At the DFT (r2SCAN) level, CuAu I(100) (terminated by half a plane of Au, with Cu beneath) shows a work function φ of 4.9 eV.

According to hybrid DFT (HSE06), substitutional vanadium on the Si site complexed with substitutional P on the C site in 4H-SiC in P6$_3$mc, #186 (remark: shallow levels aren't counted) has a highest charge state in which the defect is stable of 2 e and a lowest stable charge state of 0 e.

At the r²SCAN+rVV10 level, rhombohedral BaCaPdGa in R3m, #160 shows a spontaneous magnetization of 0.001 T and a spin polarization ratio at the Fermi level of -27 %.

According to r²SCAN with HSE06 band edges, the Sc self-interstitial ($\mathrm{Sc_{i}}$) in scheelite-type ScVO$_4$ has an unpaired electron number in the q = +3 state of 0.00, an unpaired electron number in the q = +2 state of 1, an unpaired electron number in the q = +1 state of 2 and an unpaired electron number in the q = 0 state of 3.

At the r²SCAN with HSE06 band edges level, Mg on Al's site in GaAl2P3 in Cc (site 4a at 0.5 0.08 0.5) shows a (0/-) CTL above the VBM of 0.08 eV and a (0/-) CTL below the CBM of 2.21 eV.

According to DFT (r2SCAN), orthorhombic MoPt$_2$(011) in Immm, #71 (Pt-terminated, with Mo beneath) has an azimuthally averaged tensile surface stress of 3.8 N/m.

According to hybrid DFT (HSE06), monoclinic Mg$_3$Te$_2$Se(101) in Cc, #9 (Mg-terminated, with MgTe$_2$Se beneath, from the bulk band edges) has an E$_{vac}$ − E$_{VBM}$ of 6.4 eV.

According to DFT (r2SCAN), the (11-1) surface of KNdW2O8 in C2/m (ending in O over O, O and WO2, from the bulk band edges) (remark: 4f levels left out) has an EA of 3.0 eV.

According to hybrid DFT (HSE06), a random alloy of Zn0.75Mg0.25GeAs2 in I-42d has a calculated energy gap including spin-orbit interaction of 1.03 eV and a calculated E$_g$ bowing factor of 0.32 eV.

At the DFT (r2SCAN) level, monoclinic LuYO$_3$(11-1) in C2, #5 (Lu$_2$YO$_3$-terminated, with LuO$_3$ beneath, from the bulk band edges) shows an E$_{vac}$ − E$_{VBM}$ of 5.1 eV.

According to DFT (r2SCAN), the neutral vanadium vacancy ($\mathrm{Vac_{V}}$) in α-V$_3$S (at (0.36, 0, 0), Wyckoff 8f, μ_V at the V-rich limit) has a ΔE$_f$ of 1.3 eV.

At the DFT (r2SCAN) level, the (100) surface of Fe3Al in Fm-3m (ending in 2 Fe over FeAl and, on the other side, ending in FeAl over 2 Fe) shows a surface energy averaged over both terminations of 2.19 J/m2 and a half the trace of the mean surface stress tensor (tensile positive) of 3.0 N/m.

At the r²SCAN with HSE06 band edges level, substitutional F on the O site ($\mathrm{F_{O}}$) in rhombohedral Ca$_2$LaNbO$_6$ in R3, #146 (Wyckoff position 9b at (0.07, 0.67, 0.28)) (remark: further charges may be stable) shows an unpaired electron number in the q = +1 state of 0.00 and an unpaired electron number in the q = 0 state of 1.

According to hybrid DFT (HSE06), substitutional C on the As site ($\mathrm{C_{As}}$) in orthorhombic Sr$_3$As$_4$ in Fdd2, #43 (Wyckoff position 16b at (0.09, 0.5, 0.0)) has a (+/0) CTL above the VBM of 0.70 eV, a (+/0) CTL below the CBM of 0.44 eV, a (0/-) CTL above the VBM of 1.03 eV and a (0/-) CTL below the CBM of 0.12 eV.

At the r²SCAN+rVV10 with HSE06 band edges level, substitutional Eu on the Ge site ($\mathrm{Eu_{Ge}}$) in monoclinic ordered GeSe$_{0.5}$S$_{0.5}$ in P2$_1$/m, #11 (2e (0.11, 0.25, 0.37), under optimal growth conditions for forming this defect) shows a formation energy E$_f$ of the defect with charge 0 for a Fermi level at the top of the valence band of 0.51 eV.

According to r²SCAN+rVV10 with HSE06 band edges, substitutional Br on the S site ($\mathrm{Br_{S}}$) in rhombohedral GaS in R-3m, #166 (growth conditions giving the lowest defect formation energy) (remark: further charges may be stable) has a defect formation enthalpy with the Fermi energy at midgap of 1.08 eV.